First-principles data

amorphous mixed oxide of indium, gallium and zinc in the atomic proportions 2:2:1, Ga atom (bonded to 4 O; to 5 O without the defect; 3.85 Å from the defect) at interstitial H (charge +1; as a hydroxyl; nearest metals Ga at 2.3 Å, Ga at 2.4 Å, Ga at 2.6 Å, Zn at 2.7 Å and In at 2.7 Å) / LAK on r2SCAN geometries (remark: such values missed their lab check; a learned potential made the glass; the sign means little, as η is near 1) / gallium-71 quadrupolar coupling C_Q: 14.6 MHz
dissociation of adsorbed CH₃C(CH₃)CH₃ into adsorbed CH₃C(CH₂)CH₃ and H on Mo/N-terminated β-Mo₂N(001) / r2SCAN+rVV10//rev-vdW-DF2 (remark: not checked against measurements) / reaction energy with each species adsorbed separately: -0.35 eV
HF-induced splitting of Ge(SiH₃)(OH)₂-SiH₃ (SiGe model cluster) at its Ge–Si bond with H₃O⁺ as co-reactant under aqueous conditions, 3 more waters included explicitly, 1 mol dm⁻³ etchant with its components already associated, proceeds associatively / PBE0-D3(BJ)/SMD//B3LYP-D4 (remark: this method missed its lab check; in ωB97M-V/SMD it lies below a neighboring minimum, so is no barrier from that side) / G(TS2) − G(separated reactants) for Ge–Si bond breaking with H transfer at 25 °C: 156.4 kJ mol⁻¹ / free energy at 25 °C of the third activated complex (2 hydrogen transfers) with the separated reactants taken as zero: 150.0 kJ mol⁻¹
the reaction SiCl4* → SiCl3* + Cl* on Si-terminated NiSi2(111) / r2SCAN+rVV10//rev-vdW-DF2 (remark: not checked against measurements) / reaction energy with each species adsorbed separately: -1.16 eV
Rh (space group Fm3̄m), cobalt replacing rhodium at the intrinsic stacking fault on the (111) plane / RPBE on r2SCAN geometries (remark: not checked against measurements) / segregation energy at the site closest to the fault plane (negative = bound): -0.098 eV
gaseous Ru(dmpd)2, dmpd: 2,4-dimethylpentadienyl / PBE0-D3(BJ) / shortest Ru-C distance from center to ligand: 2.162 Å / longest Ru–C coordination bond length at the Ru centre: 2.204 Å / q_IAO(Ru) of the central atom: 0.73 e / partial atomic charge of the central Ru by Bader partitioning: 0.74 e
SiO₂ on Si₀.₇₅Ge₀.₂₅(001) pseudomorphic to Si, Si dangling bond (backed by two Si and one Ge, a model of the Pb1 centre) near the interface, 1.0 Å into the Si0.75Ge0.25 from interface 1, total charge 0, reaction: Si-H + H2O → Si-OH + H2 / r2SCAN + harmonic transition-state theory (remark: one path at one site in one model; only H's modes are counted; no tunnelling; not checked against measurements) / forward H/D kinetic isotope effect at 125 °C: 4.1 / forward H/D kinetic isotope effect at 400 °C: 2.6
wurtzite GaN (space group P63mc), vacancy of N next to interstitial H, net spin 0 μB at charge +2 and 1 μB at charge +1 / HISS (remark: one charge is never the lowest (negative U); from an extrapolated curve; such values missed their lab check) / E(q = +1, Req of q = +2) − E(q = +1, Req of q = +1): 1.08 eV